Calculated properties

Formula & System & Functional & Remark & Result \\
\hline
tetragonal P42/nmc ZrO$_{2}$ with Ce substituting 12.5% of the cations & clamped to the polar phase's (111) plane at -2% biaxial strain, in its own lowest orientation, one quasi-random Zr28Ce4O64 cell & r²SCAN+rVV10 & - & effective coordination number of Ce 7.5; mean bond length of Ce 2.290 Å; effective coordination number of Zr 6.7; mean bond length of Zr 2.155 Å; effective coordination number of O 3.4; mean bond length of O 2.169 Å \\
polar o-ZrO$_{2}$ with 6.25% of the cations replaced by Ce & (001) film at -1% biaxial strain, one quasi-random Zr30Ce2O64 cell & r²SCAN+rVV10 & - & effective coordination number of Ce 6.7; mean bond length of Ce 2.258 Å; effective coordination number of Zr 6.8; mean bond length of Zr 2.141 Å; effective coordination number of O 3.4; mean bond length of O 2.145 Å \\
monoclinic HfO$_{2}$ (P21/c) alloyed with Ce at 6.25% of the metal sites & clamped to the polar phase's (111) plane at -2% biaxial strain, in its own lowest orientation, one quasi-random Hf30Ce2O64 cell & r²SCAN+rVV10 & the monoclinic phase is strongly distorted & effective coordination number of Ce 6.4; mean bond length of Ce 2.246 Å; effective coordination number of Hf 6.4; mean bond length of Hf 2.111 Å; effective coordination number of O 3.2; mean bond length of O 2.121 Å \\
polar o-Hf$_{0.5}$Zr$_{0.5}$O$_{2}$ with 6.25% of the cations replaced by Ce & (111) film at -2% biaxial strain, one quasi-random Hf15Zr15Ce2O64 cell & r²SCAN+rVV10 & - & effective coordination number of Ce 6.7; mean bond length of Ce 2.251 Å; effective coordination number of Hf 6.8; mean bond length of Hf 2.121 Å; effective coordination number of Zr 6.8; mean bond length of Zr 2.134 Å \\
tetragonal P42/nmc Hf$_{0.5}$Zr$_{0.5}$O$_{2}$ with Ce substituting 6.25% of the cations & stress-free, one quasi-random Hf15Zr15Ce2O64 cell & r²SCAN+rVV10 & - & effective coordination number of Ce 7.6; mean bond length of Ce 2.292 Å; effective coordination number of Hf 6.6; mean bond length of Hf 2.141 Å; effective coordination number of Zr 6.7; mean bond length of Zr 2.159 Å \\
tetragonal P42/nmc Hf$_{0.5}$Zr$_{0.5}$O$_{2}$ with Ce substituting 12.5% of the cations & clamped to the polar phase's (111) plane at +2% biaxial strain, in its own lowest orientation, one quasi-random Hf14Zr14Ce4O64 cell & r²SCAN+rVV10 & the tetragonal cell is distorted, and is tetragonal only on average & effective coordination number of Ce 7.3; mean bond length of Ce 2.300 Å; effective coordination number of Hf 6.3; mean bond length of Hf 2.125 Å; effective coordination number of Zr 6.6; mean bond length of Zr 2.158 Å \\
monoclinic HfO$_{2}$ (P21/c) alloyed with Ce at 12.5% of the metal sites & clamped to the polar phase's (001) plane at 0% biaxial strain, in its own lowest orientation, one quasi-random Hf28Ce4O64 cell & r²SCAN+rVV10 & - & effective coordination number of Ce 6.7; mean bond length of Ce 2.250 Å; effective coordination number of Hf 6.7; mean bond length of Hf 2.131 Å; effective coordination number of O 3.4; mean bond length of O 2.142 Å \\